Computed values

## C₁₀H₉BrCuNS (P-1)
r²SCAN+rVV10 shifted to the HSE06 gap results
refractive index in the long-wavelength limit: 1.89
high-frequency dielectric constant: 3.57
RI at 589 nm: 1.96
long-wavelength Δn: 0.420
Δn at 589 nm: 0.495
Abbe number Vd: 16

## Bi₄TeS₅ (C2/m)
r²SCAN+rVV10 shifted to the HSE06 gap results
refractive index in the long-wavelength limit: 4.16
high-frequency dielectric constant: 17.3
RI at 589 nm: 3.79
long-wavelength Δn: 0.711
Δn at 589 nm: 0.505
direct absorption edge (α = 1 μm⁻¹): 1.15 eV